Computed values

We ran GGA-PBE on neutral lithium at an interstitial site in hexagonal TaSiC2 (space group No. 186) (32-atom cell, μi = μi(pure element)) and found that its formation enthalpy is 0.47 eV.
We ran WC on neutral nitrogen at an interstitial site in hexagonal dihafnium sulfide (space group No. 194) (hafnium-rich, 24 atoms/cell) (remark: doubtful: it includes the strain energy of another functional's geometry) and found that its formation enthalpy is -4.27 eV.
When a neutral missing selenium atom (site 5 of 7) in trigonal ordered W0.5Mo0.5Se1.75Te0.25 (space group No. 156) (36-atom cell, μi = μi(pure element)) is calculated with vdW-DF (remark: doubtful: it includes the strain energy of another functional's geometry), the formation enthalpy is 2.24 eV.
We ran GGA-PBEsol on a neutral missing carbon atom (site 3 of 6) in monoclinic SnSi5C6 (space group No. 8) (36-atom cell, μi = μi(pure element)) and found that its formation enthalpy is 4.06 eV.
We ran GGA-PBE on neutral interstitial lithium in monoclinic Li4AgF5 (space group No. 12) (30-atom cell, μi = μi(pure element)) (remark: doubtful: it includes the strain energy of another functional's geometry) and found that its formation enthalpy is 0.67 eV.
When neutral interstitial magnesium in rock-salt magnesium selenide (selenium-rich, 32 atoms/cell) is calculated with r²SCAN (remark: doubtful: it includes the strain energy of another functional's geometry), the formation enthalpy is 7.40 eV.
We ran PBE+D3 on neutral lithium at an interstitial site in trigonal Al3NP2 (space group No. 156) (24-atom cell, μi = μi(pure element)) (remark: doubtful: it includes the strain energy of another functional's geometry) and found that its formation enthalpy is -0.35 eV.
When a neutral Ga vacancy (site 2 of 4) in Ga4As3P (space group Cm) (32-atom cell, from the pure elements) is calculated with PBEsol+D3 (remark: doubtful: it includes the strain energy of another functional's geometry), the formation enthalpy is 3.22 eV.